the study of adsorption in HSE06+D4 (starting from r2SCAN+rVV10's structures) gives the (100) surface of monoclinic GaRu2As [P2_1] an adsorption energy of C by HSE06+D4 of 2.60 eV.

the study of adsorption in HSE06+D4 (starting from r2SCAN's structures) predicts that the (0001) surface of trigonal Ir3RuTe8 [P-3m1] has an adsorption energy of C by HSE06+D4 of 3.45 eV, an adsorption energy of CH3 by HSE06+D4 of 0.47 eV and an adsorption energy of C less that of CH3 by HSE06+D4 of 2.98 eV.

the study of adsorption in HSE06+D4 (starting from r2SCAN's structures) predicts that the (010) surface of Zn7HfTaO4N5 [Cc] has an adsorption energy of C by HSE06+D4 of 4.07 eV.

the study of adsorption in HSE06+D4 (starting from r2SCAN's structures) gives the (010) surface of monoclinic GaPt2Ir2K2As3 [C2] an adsorption energy of C by HSE06+D4 of 4.33 eV, an adsorption energy of CH3 by HSE06+D4 of 0.50 eV and an adsorption energy of C less that of CH3 by HSE06+D4 of 3.83 eV.

the study of adsorption in HSE06+D4 (starting from r2SCAN's structures) gives the (0001) surface of rhombohedral Ir6RuLa12 [R-3] an adsorption energy of C by HSE06+D4 of 2.67 eV, an adsorption energy of CH3 by HSE06+D4 of 0.37 eV and an adsorption energy of C less that of CH3 by HSE06+D4 of 2.30 eV.

the study of adsorption in HSE06+D4 (starting from r2SCAN's structures) predicts that the (0001) surface of trigonal Zn6IrRu [P-3m1] has an adsorption energy of C by HSE06+D4 of 3.93 eV, an adsorption energy of CH3 by HSE06+D4 of 0.67 eV and an adsorption energy of C less that of CH3 by HSE06+D4 of 3.26 eV.

the study of adsorption in HSE06+D4 (starting from r2SCAN+rVV10's structures) gives the (10-1) surface of monoclinic Rh2ThAs [P2_1/c] an adsorption energy of C by HSE06+D4 of 2.11 eV.

the study of adsorption in HSE06+D4 (starting from r2SCAN's structures) gives the (0001) surface of rhombohedral HfLi8O6 [R-3] an adsorption energy of C by HSE06+D4 of 5.49 eV.